When InRu$_{3}$Nb$_{2}$ (space group P4/mmm) is calculated with BEEF-vdW (remark: doubtful: it includes the strain energy of another functional's geometry), the E$_{form}$ is -0.23 eV per atom.
We ran r2SCAN+rVV10 on Cd at the Ca position (Cd$_\text{Ca}$) in CaGe$_{2}$O$_{5}$ (space group Pbam) (1-in-4 replacement) (remark: doubtful: it includes the strain energy of another functional's geometry) and found that its substitution energy is 4.70 eV.
We ran PBEsol on the AuY$_{5}$Se$_{4}$ (100) surface (space group I4/m) (9.0 Å thin film) and found that its E$_{vac}$ − E$_{F}$ is 2.94 eV.
We ran r2SCAN+D3(BJ) on Cl at the S position (Cl$_\text{S}$) (site 3 of 3) in Sn$_{2}$ZrS$_{3}$Se$_{3}$ (space group P3m1) (1-in-12 replacement) and found that its substitution energy is -0.24 eV.
When the CuNi$_{2}$Ru (11$\bar{2}$0) surface (space group R3m) (6.4 Å thin film) is calculated with GAM, the electronic density of states near the Fermi level (within about 0.2 eV) is 1.414 states/eV per atom, the spin polarization P close to the Fermi level is -42.23 % and the largest on-site spin moment is 1.117 Bohr magnetons.
We ran HLE17 on the BiSn$_{5}$Se$_{6}$ (010) surface (space group C2/m) (18.6 Å thin film) and found that its electronic density of states near the Fermi level (within about 0.2 eV) is 0.312 states/eV per atom.
When a neutral Zn-on-Au antisite (4-fold site) in Ba2Au3Zn4Sn (space group C222) (30-atom cell, from the pure elements) is calculated with r2SCAN, the E$_{form}$ is 0.58 eV.
We ran r2SCAN+SOC on Zr3NbN3 (space group Cmcm) and found that its cell volume per atom is 13.3 Å3/atom.
We ran SevenNet-0 (machine-learned potential) on a neutral vacant F site (Va$_\text{F}$) (next to 1 Li, 1 Na and 2 Y) in Y$_{2}$LiNaF$_{8}$ (space group Cmcm) (24-atom supercell, referenced to the pure elements) and found that its E$_{form}$ is 6.35 eV.
When a neutral La vacancy in La3Co2In4 (space group P3) (27-atom cell, from the pure elements) is calculated with PET-OMat-S (machine-learned potential), the E$_{form}$ is 2.49 eV.
We ran PBEsol on the NiBa$_{2}$F$_{6}$ (10$\bar{1}$0) surface (space group P$\bar{3}$m1) (9.9 Å thin film) and found that its net magnetization is 0.22 μB/atom.
When Sn$_{2}$InPd$_{8}$ (space group Immm) is calculated with PBEsol (remark: without LO-TO splitting), the maximum zone-center phonon frequency (no LO-TO splitting) is 208 cm⁻¹.
When the BiFeBa$_{2}$O$_{6}$ (110) surface (space group Fm$\bar{3}$m) (11.7 Å thin film) is calculated with PBEsol (remark: not the ground state), the ionisation energy is 4.59 eV.
When In6Ga4AsP5Sb4 (space group C2) is calculated with r2SCAN, the calculated bandgap energy is 0.23 eV.
We ran PBEsol on a neutral Au interstitial in BaCaAu10 (space group Pmmm) (24-atom cell) and found that its electronic density of states near the Fermi level (within about 0.4 eV) is 0.346 states/eV per atom.
When Al substituting for Zn in Cd3ZnSSe3 (space group Amm2) (1 in 4) is calculated with BEEF-vdW (remark: doubtful: it includes the strain energy of another functional's geometry), the substitution energy is 0.26 eV.
We ran HSE06 on the PtGeTe (010) surface (space group Pca2$_{1}$) (6.3 Å thin film) and found that its calculated lowest direct band-gap energy E$_{dir}$ is 1.115 eV.
We ran vdW-DF3-opt2 on the (010) surface of La2Co2Ge2N (space group C2/m) (9.8 Å film) (remark: doubtful: it includes the strain energy of another functional's geometry) and found that its surface energy γ is 1.61 J/m2.
When a neutral P-on-Al antisite defect (P$_\text{Al}$) (site 2 of 4) in Al$_{4}$PAs$_{3}$ (space group Pmn2$_{1}$) (32-atom supercell, referenced to the pure elements) is calculated with r2SCAN+D3(BJ), the E$_{form}$ is 3.16 eV.
We ran HSE06 on Ag at the In position (Ag$_\text{In}$) (site 2 of 2) in indium monoantimonide-IV (space group Cmcm) (1-in-12 replacement) and found that its electronic density of states near the Fermi level (within about 0.4 eV) is 0.311 states/eV per atom.
We ran HSE06 on silicon(IV) oxide (space group Ibam) and found that its calculated largest E$_{g}$ near the Fermi energy is 7.581 eV and its calculated gap between the highest occupied and lowest unoccupied levels is 7.581 eV. In the lab, SiO2 (phase not stated) shows a band gap of 9.0 eV (indirect).
We ran PBEsol on the In$_{5}$YLa$_{4}$ (110) surface (space group P4/mmm) (10.8 Å thin film) and found that its E$_{vac}$ − E$_{F}$ is 3.00 eV.
We ran SevenNet-l3i5 (machine-learned potential) on Al at the Si position (Al$_\text{Si}$) in Co$_{3}$Si (space group Fm$\bar{3}$m) (1-in-8 replacement) and found that its substitution energy is -0.04 eV.
When Hf at the Y position (Hf$_\text{Y}$) in Sc$_{4}$YMg (space group P4/mmm) (1-in-4 replacement) is calculated with MACE-MPA-0 (machine-learned potential), the substitution energy is 0.26 eV.